First-principles data

unsupported 6-cation-layer slab model of the rutile (P42/mnm) TiO2 (110) surface, p(2×1), clean surfaces, 2 substitutional Gd at Ti sites with 1 O vacancy per 38 Å² cell, dopants in the middle of the film by one-shot HSE06 on r²SCAN+rVV10 orbitals and geometries (remark: not checked against measurements; one-shot gaps come out too wide in this compound; the k-mesh can miss a band edge; 4f levels left out) -> higher-vacuum-level-side electron affinity 5.00 eV, EA (lower-vacuum-level face) 4.26 eV, calculated band gap Eg (counting any surface states) 3.5 eV
CuI* dissociation step to Cu* + I* on θ-phase CuAl2(001), Al termination, 6.2 C2H5 per nm² precoverage, A = 1.46 nm² by RPBE//rev-vdW-DF2 (remark: this method puts whole depositions too far uphill; the surface itself rearranges; the layer rearranges into a higher form than its reference, and a lower one may exist; the layer rearranges into a lower form than its reference; an adsorbed atom has sunk below the surface; the layer has a lower arrangement that the search missed) -> reaction energy relative to isolated adsorbed species, without coadsorbate interactions -0.01 eV
SiO2 in a low-density amorphous state, reaction Si-O + HCl → Si-Cl + H-O of one molecule with one Si-O bond, local geometry of one site selected for a low transition state: Si–O 1.62 Å, Si–O–Si 123°, 4 O nearest neighbours at the attacked Si, 2 Si at the leaving O by PBE0-D3(BJ) on r²SCAN+rVV10 geometries (remark: not checked against measurements; the glass is a bond-switching model) -> pre-reactive complex energy relative to the separated reactants (free molecule and empty glass) -0.36 eV
CHC_ads → C2_ads + H_ads on aluminum-terminated NiAl(100) by RPBE//rev-vdW-DF2 (remark: not checked against measurements) -> reaction energy relative to isolated adsorbed species, without coadsorbate interactions 0.28 eV
polar Pca2₁ phase of ZrO2 with 3.12 cat.% Ba and 6.25 cat.% Ta, zero stress, one Zr29Ta2BaO64 SQS supercell, coherent switching, oxygen moving across the cation planes, Pbcm pathway by DFT-LDA (remark: not checked against measurements) -> switching barrier Eb 117.3 meV per formula unit, energy of the switched state relative to the initial state, with the dopant sites unchanged 0.7 meV per formula unit, spontaneous polarization Ps (half the switched charge along c) 65.5 μC/cm²
monoclinic HfO2 (space group P21/c), Ta on Hf's site next to Y on Hf's site, in its lowest form at each charge by HSEsol (remark: the supercell may bias an open shell's anisotropy; not checked against measurements) -> gradient of formation energy against tensile biaxial strain, (001) plane, charge -1, p-type limit (EF at VBM) -107 meV/%, strain sensitivity of the charged-state formation energy at the VBM, q = -1, uniaxial tensile stress along [100], signed per unit tensile strain -83 meV/%
single Cu adatom at a close-packed step on vicinal Nb(110) by transition-state theory on RPBE with PBEsol's prefactor (remark: the same calculation in r2SCAN+rVV10 missed its lab check on barriers; the slab's magnetism may be an artefact; the prefactor is assumed, and may be tenfold off) -> exchange rate per path for step descent at 25 °C 0.0034 s⁻¹, exchange rate per path for step descent at 100 °C 2.9 s⁻¹, exchange rate per path for step descent at 250 °C 6300 s⁻¹, exchange rate per path for step descent at 400 °C 450000 s⁻¹
amorphous Ga-Zn oxide (Ga:Zn = 1:2), Zn atom (bonded to 4 O; 3.09 Å from the defect) at interstitial H (charge +1; as a hydroxyl; nearest metals Zn at 2.5 Å, Zn at 2.5 Å, Zn at 2.5 Å, Zn at 2.8 Å and Zn at 2.8 Å) by HSE06 on r²SCAN geometries (remark: such values missed their lab check; a learned potential made the glass; the sign means little, as η is near 1) -> ⁶⁷Zn NMR quadrupolar coupling parameter C_Q 28.9 MHz
amorphous indium yttrium oxide (In:Y = 5:1 in atomic ratio) with interstitial hydrogen, avg. over sites by DD-PBE0 (remark: a learned potential made the glass; not checked against measurements; some of its traps are shallow in r2SCAN, and may ionise in a larger cell) -> reaction energy ΔE for converting the hydride to OH beside two trapped electrons in the -1 charge state -0.43 eV
amorphous InGaO_x (In/Ga = 1/1), H atom (of a hydroxyl; nearest O at 0.974 and 2.43 Å; its O has Ga at 1.92 Å (which has 4 O), In at 2.17 Å (5 O)) at interstitial H (charge -1; as a hydroxyl; nearest metals Ga at 2.4 Å, In at 2.7 Å, In at 2.8 Å, Ga at 3.0 Å and Ga at 3.1 Å) by LAK on r²SCAN geometries (remark: such values missed their lab check, which had only other elements; a learned potential made the glass; it may ionize in a larger cell; metals trap two of the electrons, and in HSE06 such forms are almost never as stable as charge +1) -> ²H quadrupolar coupling constant (C_Q) 0.277 MHz, η (EFG) 0.07
gaseous Pd(acac), name: (acetylacetonato)palladium by G0W0@ωB97X-D3(BJ)//ωB97X-D3(BJ) (remark: not checked against measurements) -> binding energy of the occupied level numbered 13 from the HOMO, degenerate sets counted once 12.4 eV, binding energy of the occupied level numbered 14 from the HOMO, degenerate sets counted once 12.9 eV, binding energy of the occupied level numbered 15 from the HOMO, degenerate sets counted once 13.6 eV, binding energy of the occupied level numbered 16 from the HOMO, degenerate sets counted once 13.6 eV, binding energy of the occupied level numbered 17 from the HOMO, degenerate sets counted once 14.2 eV, binding energy of the occupied level numbered 18 from the HOMO, degenerate sets counted once 14.4 eV
MoN (space group Pnma), Sc on Mo's site by PBEsol on r²SCAN geometries (remark: not checked against measurements; the perfect host can distort, which makes this less sure) -> solution energy of Sc relative to bulk Sc and bulk Mo -2.49 eV
interstitial Cl atom in the vicinity of the a-Al2O3/a-InGa3Zn2O8 interface, a-InGa3Zn2O8, 1.3 Å from interface 2, neighbours 1 Ga + 1 In + 1 Zn at q = +1, 1 Ga + 1 Zn at q = -1 by HSE06 hybrid DFT (remark: one site in one model; the defect moves or rebonds away from this site; this method missed its lab check) -> isotropic HFCC (17O) of the atom with the largest spin population, charge state 0 -55.2 MHz
amorphous InGaO_x (In/Ga = 3/1), In atom (bonded to 5 O and 1 H; to 6 O without the defect; 2.03 Å from the defect) at an O vacancy holding one H (charge -1; as H on metal; the missing O was bonded to 3 In and 1 Ga; nearest metals In at 1.9 Å, In at 2.0 Å, Ga at 2.1 Å, In at 2.7 Å and Ga at 3.7 Å) by LAK on r²SCAN geometries (remark: such values missed their lab check, which had only other elements; a learned potential made the glass; it may ionize in a larger cell; metals trap two of the electrons, and in HSE06 such forms are almost never as stable as charge +1) -> ¹¹⁵In nuclear quadrupole coupling constant (C_Q) -264 MHz
amorphous Ga-Sn-Zn oxide (Ga:Sn:Zn = 1:2:4) by DD-PBE0 (remark: a learned potential made the glass; larger cells give narrower gaps) -> calculated band gap counting localized tail states as band states 3.38 eV
hydrogenated amorphous Si network (H12Si108) in which 10% of the atoms are H, reaction Si-Si + CH3OH → Si-OCH3 + H-Si of one molecule with one Si-Si bond, d(Si–Si) = 2.29 Å for a single typical bond, attacked Si: 2 H, 2 Si, leaving Si: 4 Si at 101/103/132° to the bond by transition-state theory on r²SCAN+rVV10 (remark: not checked against measurements; a learned potential made the glass; other bonds change too; some cells of the glass have a lower form; may be several orders of magnitude too high; the highest of 2 saddles; the attacked bond doesn't fully break; a higher saddle may lie on the way; no tunnelling or back reaction) -> log10 of the rate in s⁻¹, normalized per bond, at the equilibrium gas loading for 1 bar and 25 °C -39.2
W substituting for Co at the Σ11 (113)[1-10] symmetric tilt grain boundary in fluorite CoSi2, one solute atom per 0.94 nm² by GGA-PBEsol (remark: not checked against measurements) -> segregation energy from its most stable form, off the lattice sites beside an empty Co site, in bulk CoSi2 (negative if bound) (most stable site) -1.72 eV
CH3CH2OH* dissociating to CH2CH2OH* + H* on Ru(0001) at 1.9 chd/nm², 1.59 nm² cell, chd: 1,3-cyclohexadiene by harmonic transition-state theory on optB88-vdW//rev-vdW-DF2 (remark: the same calculation in rev-vdW-DF2 missed its lab check on clean surfaces' barriers) -> log10(kf/s⁻¹) at 200 °C 4.1, log10(kf/s⁻¹) at 300 °C 5.5, log10(kf/s⁻¹) at 400 °C 6.5, log10(k_rev/s⁻¹) at 300 °C, per site at unit coverages 5.6
amorphous InGaO_x (In/Ga = 1/2), 13 non-hydroxyl O atoms (those within 4 Å of the defect) at interstitial H (charge -1; as a hydroxyl; nearest metals Ga at 2.5 Å, Ga at 2.6 Å, In at 2.6 Å, Ga at 2.8 Å and In at 2.8 Å) by r2SCAN meta-GGA (remark: not checked against measurements; a learned potential made the glass; metals trap two of the electrons, and in HSE06 such forms are almost never as stable as charge +1; includes a lasting rearrangement of the glass; without the cell's charged background, about 0.2 eV higher per unit of positive charge) -> mean initial-state O 1s core-level shift (CLS) in binding energy vs. the same atoms without the defect 0.03 eV
sandwich of non-crystalline SiO2 between TaN(001) slabs (oxygen content raised by 4.0 atoms per nm²), N vacancy (4.4 Å into the electrode from the electrode's outer plane; nearest its centre are Ta at 1.9 Å, Ta at 1.9 Å and Ta at 2.0 Å) in a stack by PBEsol on r²SCAN geometries (remark: atoms' shifts narrowly missed their lab check; one small model of the interface) -> defect-induced initial-state Ta 4f binding-energy shift for one atom 1.9 Å from the defect center (lower-valued of 2 site types at that distance) -0.75 eV, defect-induced chemical shift of the tantalum 4f binding energy (initial state, one atom, higher-valued of 2 environments at 1.9 Å from the defect centre) -0.29 eV, defect-induced initial-state Ta 4f binding-energy shift for one atom 2.0 Å from the defect center (lower-valued of 2 site types at that distance) -0.64 eV, defect-induced chemical shift of the tantalum 4f binding energy (initial state, one atom, higher-valued of 2 environments at 2.0 Å from the defect centre) -0.43 eV, defect-induced initial-state Ta 4f binding-energy shift averaged over 2 atoms 2.1 Å from the defect center -0.35 eV, change in initial-state N 1s binding energy caused by the defect at one atom 2.9 Å from its centre -0.18 eV
gas-phase dissociation InCl2(hfac)⁻ → InCl2⁻ + hfac, hfac: hexafluoroacetylacetonato by ωB97M-V//ωB97X-D3(BJ) (remark: not checked against measurements) -> D(0 K) 3.08 eV
C (space group Fd-3m), Sb migration by the vacancy mechanism, path: the lowest for long-range travel, on C's site, paired with a vacancy of C, charge -1 by HSE06 hybrid DFT (remark: depends on the cell's size; the same calculation in r2SCAN missed its lab check) -> lowest principal component of the activation elastic dipole tensor, transition state minus the orientation average of the ground state (positive if the crystal expands) -29.3 eV, intermediate principal component of the activation elastic dipole, saddle point minus orientation-averaged ground state (positive if it expands the crystal) 29.5 eV, largest principal value of the saddle-point elastic dipole tensor relative to the orientationally averaged ground-state dipole tensor (positive for lattice expansion) 50.3 eV
bare RuAl(110), C atom (in C10H9Co2O4; bonded to O and Co, and to 2 Ru and Al of the surface) of reacted dicobalt hexacarbonyl tert-butylacetylene (split into C10H9Co2O4 (on Al and Ru), 2 × CO (on Ru) and H (on Ru)), coverage 1.00 per nm² by PBEsol ΔSCF on r²SCAN+rVV10 geometries (remark: not checked against measurements; other products may be lower) -> core-level C 1s binding-energy shift (relative to C bonded to O and Co in gaseous CCTBA, a mean over 6 such atoms, after adding the adsorbate-free surface's work function) -2.85 eV
hexagonal lanthanum sesquioxide (space group P-3m1, No. 164), nickel incorporated on the lanthanum sublattice (NiLa), net spin moment: 4 μB for charge +1, 3 μB for charge 0 by r2SCAN meta-GGA (remark: the same atoms are lower as another defect; from an extrapolated curve; such values missed their lab check) -> energy released on relaxing charge state +1 from the equilibrium geometry of charge state 0 to its own 0.53 eV, Huang–Rhys S of the final charge state +1 after a vertical transition at the geometry of charge state 0 15